DFT results

compound; case; method; remark; solute segregation energy, referenced to a substitutional site in bulk Rh (negative values favour segregation) [eV]
Rh (fcc) sigma-3 (112)[1-10] symmetric tilt grain boundary containing W; one solute per 0.71 nm² of GB, occupying the most loosely packed Rh site; r2SCAN; this method missed its lab check; 0.34